Simulation summary

Crystal; Functional; Remark; Result
monolayer PbBi2Te4 stacked on monolayer Bi2Te3; r2SCAN+rVV10 with HSE06 band edges; this method failed a lab check: barrier for holes; hole barrier from the lower sheet into the upper -0.039 eV
interface between Mo3Ba and a-HfO2; r2SCAN meta-GGA; a learned potential made the glass; "work function of the parted electrode 2.470 eV; unrelaxed work of separation 2.340 J/m²"